Calculated properties

W(CO)$_{6}$(ads) on clean Pd(111) (molecularly adsorbed at 0.95 per nm²) was studied in r²SCAN+rVV10 (remark: at best metastable, as a reacted form is lower in r2SCAN+rVV10), where its shortest W_ads–Pd_surf bond distance equals 2.82 Å, its shortest O_ads–Pd_surf bond distance equals 2.29 Å, its shortest C_ads–Pd_surf bond distance equals 1.97 Å, its maximum change in W–C bond length upon adsorption equals 0.265 Å and its maximum change in C–O bond length upon adsorption equals 0.070 Å.